Simulation summary

Crystal, Space group, System, Functional, Electron affinity χ [eV]
LuSbI6, C2, "sheet, 3 layers", DFT-LDA, 3.84
monoclinic ordered GeS0.5Se0.5, "P21/c, no. 14", "nanosheet, layer count 2", HSE06 hybrid DFT, 3.25
monoclinic In2AlAs3(100), "C2, no. 5", d_slab = 12.6 Å, r²SCAN+D3(BJ), 3.97
tetragonal AgIn2PSe2(100), "I-4m2, no. 119", d_slab = 4.2 Å, MS1, 4.06
rhombohedral ordered Hg0.2Zn0.8S0.2Te0.8(11-20), "R3m, no. 160", d_slab = 8.5 Å, r2SCAN meta-GGA, 3.69
trigonal Rb2YScS4(11-20), "P-3m1, no. 164", d_slab = 9.8 Å, r²SCAN+D3(BJ)-ATM, 2.30
ordered Mg2Si0.25Sn0.75, -, "(111) thin film, thickness t ≈ 12 Å", DFT (PBEsol), 3.16
rhombohedral SrCaNI(11-20), "R-3m, no. 166", d_slab = 7.7 Å, DFT (PBEsol), 2.11